Computed values

crystal & system & functional & remark & ⁶⁷Zn quadrupole coupling constant (C_Q) [MHz] & EFG asymmetry parameter η \\
\hline
amorphous InGaZnO4 (cooled at 3 K/ps) & Zn atom (with a share of the trapped electrons; neighbours O at 1.96, 2.21 and 2.31 Å; nearest metal Zn at 2.53 Å; 1.57 Å from the defect) at an O vacancy holding one H (charge -1; as H on metal; the missing O was bonded to 2 Ga and 2 Zn; nearest metals Zn at 1.3 Å, Zn at 1.6 Å, Ga at 2.3 Å, In at 2.8 Å and Ga at 3.2 Å) & HSE06 on r2SCAN geometries & such values missed their lab check; a learned potential made the glass; it may ionize in a larger cell; metals trap two of the electrons, and in HSE06 such forms are almost never as stable as charge +1 & -30.8 & 0.19 \\